orthorhombic V<sub>2</sub>TiSi<sub>6</sub> in No. 21 / LDA (remark: without LO-TO splitting) / ω<sub>max</sub>(Γ): 435 cm⁻¹